DFT results

At the DFT-HSE06 level, Cu_Mg in magnesium oxide (uncharged, spin magnetic moment 1 μ_B) (remark: its small supercell probably lowers the symmetry; from a small supercell, whose images affect the defect strongly) shows an on-site force constant of Cu along the softest direction of 10.4 eV/Å², an on-site force constant of Cu along the intermediate principal axis of 10.4 eV/Å² and an on-site force constant of Cu along the stiffest direction of 13.9 eV/Å².

According to DFT-PBEsol, Cu_i in cubic diamond (carbon) (uncharged, spin magnetic moment 1 μ_B) (remark: rough, as its electronic state depends on the k-points; the force constants are rough) has an on-site force constant of Cu along the softest direction of 7.8 eV/Å², an on-site force constant of Cu along the intermediate principal axis of 36.4 eV/Å² and an on-site force constant of Cu along the stiffest direction of 70.5 eV/Å².